vdW-DF-cx run on MoSiC2 in P-4m2 finished: density of states at the Fermi level = 0.668 states/eV per atom, mean Fermi velocity = 4.038 10⁵ m/s
GGA-PBEsol run on IrCo2Al in Immm, -1% uniaxial strain along [100] finished: lattice constant a = 2.804 Å, lattice constant b = 4.113 Å, lattice constant c = 8.355 Å, density = 11.62 g/cm³, mean distance to the nearest neighbour = 2.465 Å, shortest distance from Al to its first shell of neighbours = 2.457 Å
GGA-PBE run on WPb2 in P6_222 finished: density = 14.53 g/cm³, mean distance to the nearest neighbour = 2.995 Å, lattice constant a = 5.572 Å, lattice constant c = 7.628 Å, mean distance from the Pb site to its 10 nearest neighbours = 3.137 Å
PET-OMAD-S (machine-learned potential) run on Pd5Hg in P3m1 finished: elastic constant C44 = 35.91 GPa, Poisson's ratio (Hill average) = 0.410, longitudinal speed of sound in a polycrystal = 4.067 km/s, transverse speed of sound in a polycrystal = 1.591 km/s, elastic Debye temperature = 215.8 K
GGA-PBEsol run on As2Se3, sheet (remark: doubtful: it includes the strain energy of another functional's geometry) finished: formation energy = -0.08 eV/atom
MEAM (force field) run on FeCo4 in C2/m, +3% uniaxial strain along [100], other dimensions held finished: energy relative to the unstrained cell = 11.70 meV/atom, uniaxial stress, positive in tension = 10.14 GPa
PET-MAD-S 1.6 (machine-learned potential) run on HfGe3Si2N8 in C2 finished: volume = 11.2 Å³/atom
DFT-LDA run on YGa3 in Pm-3m finished: density of states within about 0.2 eV of the Fermi level = 0.396 states/eV per atom
r²SCAN run on Y2Sc3GaN6 in C2/m finished: volume = 12.2 Å³/atom
GGA-PBE run on BST50 (BaSrTi2O6) in Pmm2 finished: density = 5.392 g/cm³, mean distance to the nearest neighbour = 2.062 Å
GGA-PBEsol run on HfZrSi4N6 in P3m1 finished: density = 6.194 g/cm³, mean distance to the nearest neighbour = 1.962 Å, lattice constant a = 2.824 Å, lattice constant c = 18.09 Å, mean distance from the Si site to its 6 nearest neighbours = 2.060 Å
r²SCAN run on Zr2NbMo2C5 in I4/mmm finished: density of states within about 0.2 eV of the Fermi level = 0.382 states/eV per atom